AlAu3Sc4 (space group R-3m, no. 166) | r²SCAN+rVV10 (remark: with spin-orbit coupling) | formation energy ΔEcp relative to the most competing phases: 34 meV/atom
Fe4CoBi5O15 (space group R3c, no. 161) | DFT (r2SCAN) (remark: with spin-orbit coupling) | formation energy ΔEcp relative to the most competing phases: 34 meV/atom